DFT results

| crystal | space group | functional | result |
|---|---|---|---|
| AlCrAsO6 | P-31c | r2SCAN+U | mean Bader charge (Al) 2.59 e; mean Bader charge (Cr) 2.07 e; mean Bader charge (As) 2.90 e; mean Bader charge (O) -1.26 e |
| LiScNiGe | F-43m | r2SCAN | mean Bader charge (Li) 0.83 e; mean Bader charge (Sc) 1.41 e; mean Bader charge (Ni) -1.01 e; mean Bader charge (Ge) -1.23 e |
| SrMg3Zn2 | C2/m, monoclinic | r2SCAN | mean Bader charge (Sr) 1.34 e; mean Bader charge (Mg) 1.14 e; mean Bader charge (Zn) -2.38 e |
| MnCu7Al4 | P-1, triclinic | r2SCAN | mean Bader charge (Mn) 0.23 e; mean Bader charge (Cu) -0.77 e; mean Bader charge (Al) 1.29 e |
| PrMnB4 | Pbam, orthorhombic | r2SCAN | mean Bader charge (Pr) 1.60 e; mean Bader charge (Mn) 0.74 e; mean Bader charge (B) -0.59 e |
| CuMnTe4O10 | P42/nbc | r2SCAN+U | mean Bader charge (Cu) 1.26 e; mean Bader charge (Mn) 1.59 e; mean Bader charge (Te) 2.39 e; mean Bader charge (O) -1.24 e |
| NaPrS2 | R-3m, rhombohedral | r2SCAN | mean Bader charge (Na) 0.87 e; mean Bader charge (Pr) 1.96 e; mean Bader charge (S) -1.42 e |
| CaAg2(SeO3)2 | C2/m, monoclinic | r2SCAN | mean Bader charge (Ag) 0.69 e; mean Bader charge (Ca) 1.66 e; mean Bader charge (Se) 1.96 e; mean Bader charge (O) -1.16 e |
| TlAgCdCl6 | P-31c, trigonal | r2SCAN+rVV10 | mean Bader charge (Tl) 1.38 e; mean Bader charge (Ag) 0.69 e; mean Bader charge (Cd) 1.22 e; mean Bader charge (Cl) -0.55 e |
| Y5Bi3 | P63/mcm, hexagonal | r2SCAN+rVV10 | mean Bader charge (Y) 1.23 e; mean Bader charge (Bi) -2.04 e |
| Sr2La4Mg2RuO12 | P4/nmm | r2SCAN | mean Bader charge (Sr) 1.59 e; mean Bader charge (La) 2.10 e; mean Bader charge (Mg) 1.74 e; mean Bader charge (Ru) 1.82 e; mean Bader charge (O) -1.40 e |
| Cs4HTeI | I4mm, tetragonal | r2SCAN+rVV10 | mean Bader charge (Cs) 0.76 e; mean Bader charge (H) -0.75 e; mean Bader charge (Te) -1.47 e; mean Bader charge (I) -0.82 e |
| SrHgSiS4 | Ama2 | r2SCAN+rVV10 | mean Bader charge (Sr) 1.59 e; mean Bader charge (Hg) 0.62 e; mean Bader charge (Si) 2.69 e; mean Bader charge (S) -1.22 e |
| Ti4SiN2S | P-6m2 | r2SCAN | mean Bader charge (Ti) 1.56 e; mean Bader charge (Si) -1.14 e; mean Bader charge (N) -1.90 e; mean Bader charge (S) -1.32 e |
| Ca2Pd3GaAl4 | P-4m2, tetragonal | r2SCAN | mean Bader charge (Ca) 1.41 e; mean Bader charge (Pd) -2.40 e; mean Bader charge (Ga) -1.13 e; mean Bader charge (Al) 1.38 e |
| Ba3GeTe4 | Pmn21, orthorhombic | r2SCAN+rVV10 | mean Bader charge (Ba) 1.41 e; mean Bader charge (Ge) 0.48 e; mean Bader charge (Te) -1.18 e |
| Cs2CuMnSe4 | Fddd, orthorhombic | r2SCAN+rVV10 | mean Bader charge (Cs) 0.80 e; mean Bader charge (Cu) 0.43 e; mean Bader charge (Mn) 1.01 e; mean Bader charge (Se) -0.76 e |
| Sc3Pt2Ga | P4/mmm, tetragonal | r2SCAN | mean Bader charge (Sc) 1.60 e; mean Bader charge (Pt) -1.81 e; mean Bader charge (Ga) -1.17 e |
| LaMg8Ni4 | I4/mmm | r2SCAN | mean Bader charge (La) 1.03 e; mean Bader charge (Mg) 1.25 e; mean Bader charge (Ni) -2.77 e |
| Cs3Sr2UO6 | C2/m | r2SCAN+U | mean Bader charge (Cs) 0.79 e; mean Bader charge (Sr) 1.58 e; mean Bader charge (U) 2.72 e; mean Bader charge (O) -1.38 e |
| W2Fe3Pt4 | C2/m, monoclinic | r2SCAN | mean Bader charge (W) 0.94 e; mean Bader charge (Fe) 0.51 e; mean Bader charge (Pt) -0.85 e |
| RaHg4 | I4/mmm, tetragonal | r2SCAN | mean Bader charge (Ra) 1.38 e; mean Bader charge (Hg) -0.34 e |
| C7H4AgNO2S2 | P21/c, monoclinic | r2SCAN+rVV10 | mean Bader charge (Ag) 0.52 e; mean Bader charge (C) 0.02 e; mean Bader charge (O) -1.36 e; mean Bader charge (N) -1.36 e; mean Bader charge (H) 0.09 e; mean Bader charge (S) 1.52 e |
| TlBiPo2 | R-3m, rhombohedral | r2SCAN+rVV10 | mean Bader charge (Tl) 0.35 e; mean Bader charge (Bi) 0.60 e; mean Bader charge (Po) -0.48 e |
| Cu3GeBr2F6 | C2/m | r2SCAN+U | mean Bader charge (Cu) 0.85 e; mean Bader charge (Ge) 2.79 e; mean Bader charge (Br) -0.40 e; mean Bader charge (F) -0.75 e |
| Ba2SbO2SI | P21/m, monoclinic | r2SCAN+rVV10 | mean Bader charge (Ba) 1.56 e; mean Bader charge (Sb) 1.55 e; mean Bader charge (O) -1.35 e; mean Bader charge (S) -1.20 e; mean Bader charge (I) -0.77 e |
| LaCo2Ga2B | P4/mmm, tetragonal | r2SCAN | mean Bader charge (La) 1.43 e; mean Bader charge (Co) -0.22 e; mean Bader charge (Ga) -0.22 e; mean Bader charge (B) -0.54 e |
| CsCmGeS4 | P212121 | r2SCAN+rVV10 | mean Bader charge (Cs) 0.84 e; mean Bader charge (Cm) 1.89 e; mean Bader charge (Ge) 1.40 e; mean Bader charge (S) -1.03 e |
| CeAuGe | P63/mmc | r2SCAN | mean Bader charge (Ce) 1.64 e; mean Bader charge (Au) -1.05 e; mean Bader charge (Ge) -0.59 e |
| Rb2NaCoF6 | Immm, orthorhombic | r2SCAN+U | mean Bader charge (Rb) 0.91 e; mean Bader charge (Na) 0.91 e; mean Bader charge (Co) 1.98 e; mean Bader charge (F) -0.78 e |
| ZnVP2O7 | P-1, triclinic | r2SCAN+U | mean Bader charge (Zn) 1.45 e; mean Bader charge (V) 1.61 e; mean Bader charge (P) 3.89 e; mean Bader charge (O) -1.55 e |
| LuScO2I2 | C2/m, monoclinic | r2SCAN+rVV10 | mean Bader charge (Lu) 2.11 e; mean Bader charge (Sc) 2.03 e; mean Bader charge (O) -1.39 e; mean Bader charge (I) -0.67 e |